Calculated properties

Compound; Case; Theory; Remark; Result
bare (0001)-oriented α-Al2O3 substrate; reaction Hf(NEtMe)4 → Hf(NEtMe)3* + NEtMe* (dissociative adsorption), 1.37 nm² cell; r2SCAN+rVV10; -; "zero-point correction to the adsorption energy before reaction 0.05 eV; zero-point correction to the reaction energy (from the separated reactants to the product) -0.01 eV"
clean Si(111)-2×2 with adatoms; "reaction B2H6(g) → BH3* + BH3(g) (dissociative adsorption; one BH3 stays on the Si rest atom) at an adatom and the nearest rest atom (bare Si and bare Si), 1.54 nm² cell"; r2SCAN+rVV10; -; "zero-point correction to the adsorption energy before reaction 0.03 eV; zero-point correction to the reaction energy (from the separated reactants to the separated products) -0.22 eV"
(101) face of α-cristobalite (SiO2) bearing 4.9 single silanols (≡Si–OH) per square nanometre; "reaction O-Zr(C5H5)(NMe2)2* + NH2 → O-Zr(C5H5)(NMe2)(NMeCH2)* + NH3 (hydrogen abstraction by a radical; following O-H* + ZrCp(NMe2)3 → O-Zr(C5H5)(NMe2)2* + HNMe2; the grafted Zr is bonded to one O of the surface), 1.63 nm² cell"; r2SCAN+rVV10; no other adsorption site was searched; zero-point correction to the adsorption energy before reaction 0.05 eV